Simulation summary

Al3CuNiPt(110) surface [P4mm, tetragonal], 4.2 Å thick by GGA-PBEsol → workfunction 4.85 eV
alpha-tantalum hemicarbide(10-10) surface [P-3m1, trigonal], 13.4 Å thick by r²SCAN → workfunction 3.69 eV